the (11-20) rhombohedral SnCdPb<sub>2</sub>Se<sub>4</sub> surface [R3m] (4.2 Å slab) was studied in r²SCAN, where its E<sub>vac</sub> − E<sub>CBM</sub> equals 3.2 eV.
A sheet of Y2CI2 [P-3m1] (3 layers) was studied in r2SCAN+rVV10, where its E<sub>vac</sub> − E<sub>CBM</sub> equals 4.6 eV.
Within rVV10, a two-dimensional crystal of monoclinic BiSb<sub>3</sub>Se<sub>4</sub>Te<sub>2</sub> [Cm] (3 layers thick) (remark: doubtful) is found to have an E<sub>vac</sub> − E<sub>CBM</sub> of 5.0 eV.
Within r2SCAN+D3(BJ), a two-dimensional crystal of monoclinic ZrHf<sub>2</sub>S<sub>4</sub>Se<sub>2</sub> [Cm] (1 monolayer) is found to have an E<sub>vac</sub> − E<sub>CBM</sub> of 5.1 eV.
Within LDA, the (010) surface of MgCN2 [Pnma] (8.1 Å film) is found to have an E<sub>vac</sub> − E<sub>CBM</sub> of 2.2 eV.
the (0 1 0) orthorhombic Ga<sub>2</sub>InP<sub>2</sub>Sb surface [Imm2] (4.1 Å slab) was studied in mTASK, where its E<sub>vac</sub> − E<sub>CBM</sub> equals 3.0 eV.
the (11-20) rhombohedral Al<sub>3</sub>GaPSb<sub>3</sub> surface [R3m] (6.4 Å slab) was studied in r²SCAN, where its E<sub>vac</sub> − E<sub>CBM</sub> equals 4.9 eV.
Within r²SCAN, the (0 0 1) monoclinic CdNaRbO<sub>2</sub> surface [C2/c] (7.2 Å slab) is found to have an E<sub>vac</sub> − E<sub>CBM</sub> of 2.1 eV.